AgCu2(10-10) surface (space group P-3m1), slab thickness = 11.7 Å by EAM (force field) → γ_surf 1.07 J m-2
YLuSe2F2(11-20) surface (space group R-3m), slab thickness = 6.1 Å by DFT-PBE → γ_surf 0.72 J m-2